We ran HISS on a pristine Al-O bond near the interface of non-crystalline Al2O3 on SnO(001) (1.5 Å into the amorphous Al2O3 from interface 1, total charge 0, reaction: Al-O + H2 → Al-H + H-O) (remark: one path at one site in one model; not checked against measurements) and found that its energy of the initial state relative to the neutral site alone and H2 in the gas is 0.39 eV, its energy of the transition state relative to the neutral site alone and H2 in the gas is 0.86 eV and its energy of the final state relative to the neutral site alone and H2 in the gas is 0.17 eV.

We ran DFT (r2SCAN) on Cr migration by the vacancy mechanism in RhAl (space group Pm-3m) (on Al's site, paired with a vacancy of Al) and found that its Bader charge of Cr (at the transition state) is 0.89 e, its magnetic moment of Cr (at the transition state) is 3.30 μB, its relaxation volume (at the transition state) is 2.9 Å³ and its shortest Cr-Rh distance (at the transition state) is 2.37 Å.